Calculated properties

With HSE06 on r2SCAN geometries, we obtain for an O atom (bonded to 2 Ga and 1 Zn at 1.82 to 1.97 Å) in InGaZnO$_{4}$ (amorphous, low density, 5.24 g/cm³) (pristine structure from quench run 2) (remark: such values missed their lab check; a learned potential made the glass) a ¹⁷O quadrupole coupling constant (C_Q) of 4.47 MHz.
With ωB97M-V/SMD//B3LYP-D4 with no outer waters, we obtain for the aqueous half-reaction [Cu(OH)(H2O)5]²⁺ + H⁺ + e⁻ ⇌ [Cu(H2O)6]²⁺ (remark: this method missed its lab check; the method's mean absolute error on like measurements is 0.49 V; a ligand is largely a radical, so the oxidation state is only formal) a standard reduction potential E° versus the standard hydrogen electrode of 2.82 V.
With ωB97M-V//r2SCAN+rVV10, we obtain for the reaction N-H* + Ru(tmm)(CO)3 → N-Ru(CO)3(tmm·H)* (Ru(tmm)(CO)3 = tricarbonyl(trimethylenemethane)ruthenium) at a full inhibitor layer of benzotriazole (bound by benzotriazole + NH2* → C6H4N3* + NH3; 3.4 per nm²) on amorphous Si3N4 with 4.3 NH2 and 4.3 NH per nm² (1.16 nm² cell) (remark: not checked against measurements; a higher saddle may lie on the way; from a constrained structure, not a true saddle; its edge-sharing tetrahedra may be unusually reactive; one patch of a glass that a learned potential made; the slab has a lower form; the true top may be higher) a saddle-point energy relative to the isolated reactants of 2.36 eV, an activation barrier from the adsorbed state of 3.04 eV and a change in transition-state energy on inhibition, inhibited minus uninhibited, most favourable site on each surface of 1.81 eV.
With transition-state theory on PBEsol with r2SCAN+rVV10's prefactor, we obtain for a single Mo adatom on two layers of pseudomorphic Nb on Mo(110) (remark: not checked against measurements; the added element's arrangement is assumed) a rate constant k$_{hop}$(25 °C) per path, easiest direction of 1.8e+07 s⁻¹, a rate constant k$_{hop}$(100 °C) per path, easiest direction of 1.8e+08 s⁻¹, a rate constant k$_{hop}$(250 °C) per path, easiest direction of 2.5e+09 s⁻¹ and a rate constant k$_{hop}$(400 °C) per path, easiest direction of 1.1e+10 s⁻¹.
With rev-vdW-DF2//r2SCAN+rVV10, we obtain for Ti(OiPr)4 adsorbed on bare β-Ga2O3(010) (coverage 0.49 per nm², intact) (remark: not checked against measurements; the surface is metastable, as it has a lower form) an electronic adsorption energy ΔE$_{ads}$, exothermic negative of -4.04 eV.
With transition-state theory on r2SCAN+rVV10, we obtain for phenol adsorbed on bare TiN(100) surface (A = 1.16 nm² per cell) (remark: not checked against measurements) an Arrhenius activation energy for molecular desorption (250 °C) of 1.04 eV, a log10 of the attempt frequency for molecular desorption in s⁻¹ at 250 °C of 17.3, a log10 k$_{des}$ (k$_{des}$ in s⁻¹) for desorption of the intact molecule at 150 °C of 4.9, a log10 k$_{des}$ (k$_{des}$ in s⁻¹) for desorption of the intact molecule at 250 °C of 7.3, a log10 k$_{des}$ (k$_{des}$ in s⁻¹) for desorption of the intact molecule at 350 °C of 8.9 and a log10 k$_{des}$ (k$_{des}$ in s⁻¹) for desorption of the intact molecule at 450 °C of 10.0.
Calculations on Sb substituting for Si at the coincidence interface between O-terminated α-quartz SiO$_{2}$(0001) and B20 CoSi(001) (one impurity atom per 1.54 nm², near-coincidence match of 8:7 surface cells, in-plane rotation 0°, misfit accommodated by straining SiO$_{2}$ 2.9% and 1.8%) with r²SCAN (remark: not checked against measurements; an idealized interface, with no sites tried inside the SiO2; the partner has distorted; the host has moments that may be an artifact; the interface was relaxed in a higher electronic state) yield a minimum segregation energy over all sites, relative to a substitutional site in bulk CoSi (negative if bound) of -2.38 eV.
Calculations on a Zn atom (bonded to 5 O; to 4 O without the defect; 3.98 Å from the defect) at an O vacancy (charge +2; the missing O was bonded to 2 In and 1 Zn; nearest metals In at 2.2 Å, In at 2.5 Å, Zn at 2.7 Å, Ga at 3.4 Å and Ga at 3.5 Å) in amorphous In-Ga-Zn oxide (In:Ga:Zn = 1:3:2) with r²SCAN (remark: not checked against measurements; a learned potential made the glass; includes a lasting rearrangement of the glass; without the cell's charged background, about 0.2 eV higher per unit of positive charge; with the core hole its sign may differ) yield an initial-state contribution to the Zn 1s binding energy shift from the average over Zn atoms in the defect-free film of -0.02 eV and an initial-state ΔBE(Zn 1s) vs. the same atom without the defect of 0.08 eV.
With r2SCAN with semicore states, we obtain for an O atom (bonded to 3 In and 1 Ga at 1.83 to 2.58 Å) in amorphous In-Ga-Zn oxide (In:Ga:Zn = 2:1:1) (defect-free, quenched sample 5) (remark: such values missed their lab check; a learned potential made the glass) a ¹⁷O quadrupole coupling constant (C_Q) of 3.72 MHz.
Calculations on a chromium-on-germanium substitution in cristobalite-like germanium diselenide (No. 122) with HSE06 (remark: less sure for a partly filled d or f shell; the host's gap may be too narrow; this method missed its lab check) yield a trap level E$_{t}$ − E$_{v}$ (0/-) of 0.94 eV, a trap depth E$_{c}$ − E$_{t}$ (0/-) of 1.54 eV, a trap level E$_{t}$ − E$_{v}$ (-/2-) of 1.89 eV and a trap depth E$_{c}$ − E$_{t}$ (-/2-) of 0.58 eV.
With LAK on r2SCAN geometries, we obtain for a Ga atom (with a share of the trapped electrons; neighbours O at 1.86, 1.90, 2.01 and 2.18 Å; nearest metal In at 2.65 Å; 1.58 Å from the defect) at an O vacancy (charge 0; the missing O was bonded to 1 In and 3 Ga; nearest metals In at 1.5 Å, Ga at 1.6 Å, Ga at 2.7 Å, Ga at 2.7 Å and Ga at 3.1 Å) in amorphous indium gallium oxide with an atomic In:Ga ratio of 1:1 (remark: such values missed their lab check; a learned potential made the glass; includes a lasting rearrangement of the glass; the sign means little, as η is near 1) a ⁷¹Ga quadrupolar coupling constant C_Q of 18.4 MHz and a quadrupole asymmetry parameter η of 0.83.
With r²SCAN, we obtain for an O atom (neighbours Ga at 1.90 Å (which has 4 O), Zn at 1.94 Å (4 O), Zn at 1.98 Å (3 O), Zn at 2.06 Å (4 O); 3.45 Å from the defect) at an O vacancy (charge 0; the missing O was bonded to 4 Zn; nearest metals Zn at 1.5 Å, Zn at 1.8 Å, Zn at 1.9 Å, Zn at 2.8 Å and Zn at 3.3 Å) in amorphous phase of In-Ga-Zn-O with 1:1:4 cation stoichiometry (remark: such values missed their lab check; a learned potential made the glass) a ¹⁷O quadrupole coupling constant (C_Q) of -1.22 MHz and a quadrupole asymmetry parameter η of 0.38.